DFT results

Ni3Se2(10-11)/SnO2(110) | r2SCAN+rVV10 | shortest nearest-neighbour distance across the interface: 1.90 Å | interface dipole barrier: -1.39 eV
TiO2(110) (P4_2/mnm)/Si(111) | r2SCAN+rVV10 | shortest nearest-neighbour distance across the interface: 1.70 Å